Simulation summary

Sn in P63/mmc; r2SCAN; density of states at the Fermi energy: 0.53 per eV per atom
HfNiP2 in P4/nmm; r2SCAN; density of states at the Fermi energy: 0.30 per eV per atom
epsilon-Fe₅Al₈; r2SCAN; density of states at the Fermi energy: 0.39 per eV per atom
Sr2Au4ZnIn3 in P-4m2; r2SCAN; density of states at the Fermi energy: 0.48 per eV per atom
Ca3Mg2 in Fdd2; r2SCAN; density of states at the Fermi energy: 0.90 per eV per atom
Ga1 Mg1 Zn1 in Amm2; r2SCAN; density of states at the Fermi energy: 0.31 per eV per atom
Cu2 Ga9 In3 in Immm; r2SCAN; density of states at the Fermi energy: 0.34 per eV per atom
Ni1 Pd3 Sb4 Sr2 in P4̄m2; r2SCAN; density of states at the Fermi energy: 0.46 per eV per atom
Bi1 Rh2 Sc1 in Fm3̄m; r2SCAN; density of states at the Fermi energy: 1.30 per eV per atom
Co1 Sb2 Y1 in P4/nmm; r2SCAN; density of states at the Fermi energy: 0.37 per eV per atom
Au3 Mg4 Pd1 in R3̄m; r2SCAN; density of states at the Fermi energy: 0.24 per eV per atom
ZrRhSi in P-62m; r2SCAN; density of states at the Fermi energy: 0.64 per eV per atom
B1 Ba2 Pd6 Sb1 in R3̄m; r2SCAN; density of states at the Fermi energy: 0.44 per eV per atom
Au6 La2 Sr1 in P6/mmm; r2SCAN; density of states at the Fermi energy: 0.60 per eV per atom
As3 Bi4 Te1 in Pm; r2SCAN+rVV10; density of states at the Fermi energy: 0.39 per eV per atom
Pu2Ir5B4 in Fmmm; r2SCAN; density of states at the Fermi energy: 0.42 per eV per atom